First-principles data

Task: estimate the r²SCAN result for fergusonite YNbO4 [C2/c].
Answer: static dielectric constant 19.6

Task: estimate the PBE result for monoclinic La2YLuO6 [Cm].
Answer: calculated band gap 4.10 eV

Task: estimate the LDA result for WNbS2Te2 [P-6m2].
Answer: density of states within about 0.2 eV of the Fermi level 0.659 states/eV per atom

Q: What does optB88-vdW give for orthorhombic ZrTa3C4 [Pmmm]?
A: The volume is 11.5 Å³ per atom.

Q: What does optB88-vdW give for trigonal ZrSSe [P3m1] (ε_[11-20] = +1.2%, uniaxial)?
A: The volume is 24.4 Å³ per atom.

Q: What does revPBE give for hexagonal GeAl2SiO6 [P-6m2] (at 3 GPa)?
A: The volume is 10.8 Å³ per atom.

Q: What does LDA give for rhombohedral Tl3SbS3 [R3m]?
A: The calculated smallest direct gap is 1.139 eV.

Measurements on GeSb4Te7 (P-3m1) find a formation enthalpy of -135.32 kJ/mol (layered tetradymite-like, 298 K, silver-saturated, extrapolated from 455-505 K, EMF of galvanic cells).
Task: estimate the MS2 result for hexagonal GeSb4Te7 (remark: doubtful: it includes the strain energy of another functional's geometry).
Answer: formation energy -0.10 eV per atom